{"compound": "free-standing Hf0.5Zr0.5O2 slab (parent phase: polar orthorhombic Pca21, orientation: (111), cation layers: 5)", "system": "polarized along c, alternating planes of hafnium and zirconium, 4 oxygen per 45 Å² of each face exchanged one-to-one for NH", "method": "r2SCAN+rVV10", "remark": "not checked against measurements; sensitive to the arrangement of H; the k-mesh can miss a band edge", "electron affinity (from the bulk band edge, polarization's positive face) [eV]": 0.22, "electron affinity (from the bulk band edge, polarization's negative face) [eV]": 1.94}
{"compound": "unsupported (100) nanosheet comprising 6 cationic layers of orthorhombic Pbcn-ZrO2", "system": "planes indexed in a 5.0 × 5.6 × 5.2 Å lattice, strained by +1.5% along both in-plane axes, bare surfaces", "method": "r2SCAN+rVV10", "remark": "not checked against measurements; the Pbcn crystal isn't quite a minimum; the k-mesh can miss a band edge", "electron affinity (from the bulk band edge, mean of both faces) [eV]": 2.79}
{"compound": "freestanding (-111)-oriented monoclinic HfO2 (P21/c) thin film with a thickness of 8 cation layers", "system": "bare slab, in-plane cell relaxed, areas from the unrelaxed cell", "method": "one-shot HSE06 on r2SCAN+rVV10 orbitals and geometries", "remark": "not checked against measurements; the k-mesh can miss a band edge", "electron affinity (from the bulk band edge, mean of both faces) [eV]": 2.27}